We ran optB88-vdW//rev-vdW-DF2 on CH2C* + O* → CHC* + OH* on Mo(111) (remark: not checked against measurements) and found that its reaction energy at infinite separation of the adsorbed species is 0.04 eV. We ran r²SCAN on an excess Ru atom in non-crystalline MgSiO3 (mean over cells' lowest sites) (remark: not checked against measurements; a learned potential made the glass; inside a band) and found that its (3+/4+) defect level above the top of the valence band is -0.04 eV. When the reaction HCl* → Cl* + H* on Si-terminated tetragonal MoSi2(112) precovered with 9.7 N per nm² (1.24 nm² cell) is calculated with harmonic transition-state theory on rev-vdW-DF2 (remark: this method missed its lab check on clean surfaces' barriers; the surface itself rearranges; the layer rearranges into a lower form than its reference; the layer has a lower arrangement that the search missed; the barrier may be too high, as the path starts above the reactants' lowest state; may include a further rebuilding of the surface), the base-10 logarithm of the per-site reverse rate constant in s⁻¹ at 300 °C and unit coverages is -8.9. We ran RPBE ΔSCF on r2SCAN+rVV10 geometries on an S atom (in CH3O2S; bonded to 2 O and C) of reacted MeSO3H (split into CH3O2S (on Ti) and OH (on Ti)) on bare TiN (100) substrate (coverage 0.86 per nm²) (remark: its lab check passed, but had no case like this; other products may be lower) and found that its Fermi-referenced S 2p3/2 XPS binding energy calibrated to a single measured peak is 166.80 eV. We ran LAK on r2SCAN geometries on an O atom (bonded to 4 In; 3.40 Å from the defect) at interstitial H (charge -1; as a hydroxyl; nearest metals In at 2.6 Å, In at 2.6 Å, In at 2.8 Å, In at 2.9 Å and In at 3.0 Å) in amorphous form of In2O3 (remark: such values missed their lab check; a learned potential made the glass; it may ionize in a larger cell; metals trap two of the electrons, and in HSE06 such forms are almost never as stable as charge +1; includes a lasting rearrangement of the glass) and found that its NQCC C_Q for ¹⁷O is 2.56 MHz. We ran transition-state theory on r2SCAN+rVV10 on the reaction O-H* + ZrCp(NMe2)3 → O-Zr(C5H5)(NMe2)2* + HNMe2 (with further changes of bonds; ZrCp(NMe2)3 = (cyclopentadienyl)tris(dimethylamido)zirconium) on amorphous SiO2 with 4.1 OH per nm² (1.45 nm² cell, gas at 10 Pa) (remark: this method missed its lab check on sticking probabilities; an upper limit; no saddle was found; one patch of a glass that a learned potential made; the slab has a lower form) and found that its log10 of the reaction probability at 250 °C is 0.0. We ran r²SCAN on an O atom (neighbours Ga at 1.84 Å (which has 4 O), Zn at 1.94 Å (4 O), In at 2.06 Å (5 O); 2.64 Å from the defect) at an O vacancy holding one H (charge +1; as H on metal; the missing O was bonded to 1 In and 3 Zn; nearest metals Zn at 1.9 Å, Zn at 1.9 Å, Zn at 2.3 Å, In at 2.4 Å and Ga at 3.6 Å) in a-InGaZnO4 (cooling rate 270 K/ps) (remark: not checked against measurements; a learned potential made the glass; without the cell's charged background, about 0.2 eV higher per unit of positive charge; with the core hole its sign may differ) and found that its O 1s BE shift (initial state only) vs. mean O BE of the defect-free film is 0.43 eV and its initial-state O 1s core-level binding energy shift relative to the same atom in the defect-free structure is 0.70 eV. When the tellurium–gold complex (Te_Si–Au_Si) in Si (net spin 1 μB at charge 0 and 0 μB at charge -1) is calculated with HSE06, the (-/0) defect level above the top of the valence band is 0.92 eV and the (-/0) defect level below the bottom of the conduction band is 0.22 eV. We ran r2SCAN+rVV10//rev-vdW-DF2 on the reaction NiF2* → NiF* + F* on Ni-terminated δ-Ni2Si(100) (axes b < a < c) (remark: this method puts whole depositions too far uphill; a pose with a barely broken bond is lower) and found that its reaction energy at infinite separation of the adsorbed species is -0.54 eV. We ran RPBE//rev-vdW-DF2 on the reaction AlCpCl* → AlCl* + (Cp)* on Al-terminated Al3Ti(110) (remark: this method puts whole depositions too far uphill) and found that its reaction energy at infinite separation of the adsorbed species is 0.27 eV. When silicon-site platinum in RhSi (space group Pnma) is calculated with LAK + defect scattering theory (remark: not checked against measurements; only the initial slope, as a whole at.% may add far less), the direction-averaged residual resistivity per atomic percent in the dilute limit is 290 μΩ cm per at.%. When an unsupported 8-cation-layer (101) slab cleaved from ferroelectric o-HfO2 (Pca21) (polar axis c, with 1 × (NH2⁻ added on the positive face and H⁺ added on the negative face) per 36 Å² cell) is calculated with r2SCAN on r2SCAN+rVV10 geometries (remark: not checked against measurements; sensitive to the arrangement of H), the vacuum level of the positively polarized surface relative to the negatively polarized surface is 0.36 eV. When the reaction O-H* + CoCp(CO)2 → O-Co(CO)2* + CpH (CoCp(CO)2 = dicarbonyl(cyclopentadienyl)cobalt) on Cu2O(100) with 5.6×10¹⁴ cm⁻² bridging OH (copper native oxide model) (1.43 nm² cell) is calculated with rev-vdW-DF2//r2SCAN+rVV10 (remark: not checked against measurements; a structure isn't fully relaxed), the ΔE, separated reactants → separated products is 1.09 eV and the energy of desorption of the volatile product is 0.63 eV. When the Mg-S pair (Mg on Cu's site and S on Cu's site) in Cu (space group Fm-3m) (108-site supercell, 2.63 Å apart, on lattice sites 2.53 Å apart, sharing 4 host neighbours) is calculated with r²SCAN, the shortest S-Cu interatomic distance is 2.43 Å and the displacement of S from the ideal lattice site is 0.15 Å. We ran r2SCAN+rVV10 on polar orthorhombic (Pca21) Hf0.5Zr0.5O2 with Y on 6.25% of the cation sites and compensating vacancies on 1.56% of the O sites ((111) film at -2% biaxial strain, one quasi-random Hf15Zr15Y2O63 cell, uniform polarization reversal with oxygen crossing the cation planes, through Pbcm) and found that its mean displacement of the anion sublattice relative to the cation sublattice is 0.679 Å and its path-averaged effective charge of an anion is -2.02 e. We ran r2SCAN+rVV10 on Mo(C6H6)2 adsorbed on clean (111) surface of platinum (1.07 nm² cell) (remark: crowded by its periodic images; its electronic state is in doubt; the adsorbed molecule has a nearly broken bond) and found that its adsorption-induced dipole moment per cell, positive if its positive end points away from the surface is 1.25 e Å, its ΔΦ_ads is -2.12 eV, its vibrational zero-point term in the adsorption energy is -0.08 eV and its harmonic entropy change of adsorption, ΔS_ads(250 °C, 1 bar) is -220 J/(mol K). When an N atom (bonded to 2 C and Hf; one of 2 alike) of intact adsorbed HfCp(NMe2)3 on (2×2)-O_hcp/Ru(0001) at θ_O = 0.25 (coverage 0.99 per nm²) is calculated with PBEsol ΔSCF on r2SCAN+rVV10 geometries (remark: not checked against measurements; the hole is probably overscreened in this small cell), the N 1s CLS (ref.: N bonded to 2 C and Hf in HfCp(NMe2)3 gas, WF of adsorbate-free surface added) is 0.26 eV. We ran PBEsol on vacancy-compensated Ge-doped Zn0.67Mg0.33O in the layered hexagonal phase, kept flat, with 2.08% Ge and 2.08% vacancies per cation site (stress-free, one quasi-random Zn30Mg16GeO48 cell) (remark: the same calculation in HSE06 missed its lab check) and found that its computed energy band gap (counting any defect levels) is 1.26 eV. We ran r²SCAN on a free-standing 1.1 nm thick (100) film of CoSi (space group P213) (20 atomic layers, both faces Co/Si-terminated and cut 0.87 Å above the next Co/Si layer, with 5.2 H atoms/nm² adsorbed in an ordered layer on the top face) (remark: magnetic here, unlike the bulk, perhaps spuriously; functionals differ widely on its moments) and found that its N(EF) per atom of the conductor is 0.244 states/(eV atom). We ran optB88-vdW//rev-vdW-DF2 on cyclo[C(CHCH3)CHCHCHCH] on Ru/Si-terminated CsCl-type RuSi(110) (remark: the same calculation in rev-vdW-DF2 missed its lab check on binding energies) and found that its harmonic ΔG_ads at 200 °C, 10 Pa is -0.19 eV, its harmonic ΔG_ads at 300 °C, 10 Pa is 0.10 eV and its harmonic ΔG_ads at 400 °C, 10 Pa is 0.39 eV. When the gas-phase protolysis BCl3 + HCOOH → BCl2OCHO + HCl is calculated with PBE0-D3(BJ)//ωB97X-D3(BJ), the ΔH_rxn at 298 K is -9.4 kJ mol⁻¹. When Ge-site-doped SiGe (F-43m) with 7.3×10²⁰ Sn atoms per cm³ (3.12% of that sublattice) (ordered alloy, periodic array of neutral dopants, at the undoped r2SCAN lattice, no spin-orbit coupling) is calculated with TASK on r2SCAN geometries (remark: not checked against measurements), the L-valley offset from the conduction band edge in the undoped material is 0.541 eV and the doping shift ΔEL − ΔEc of the CB valley at L relative to the band edge is 0.020 eV. We ran r²SCAN on F migration by the interstitial mechanism in Ag (space group Fm-3m) (at the highest saddle for diffusion in three dimensions, F next to 4 Ag) and found that its shortest F-Ag interatomic distance is 2.17 Å, its distance from F to the nearest ideal Ag lattice site is 1.68 Å and its F jump distance is 1.77 Å. When a substitutional titanium impurity in α-Ta is calculated with PBEsol (remark: this method missed its lab check), the relaxation volume is -1.2 Å3, the formation energy sensitivity to equibiaxial tensile strain in the (110) plane, ∂E_form/∂ε is 15 meV/% and the strain derivative of the defect formation energy under uniaxial tension along [100] is 4 meV/%.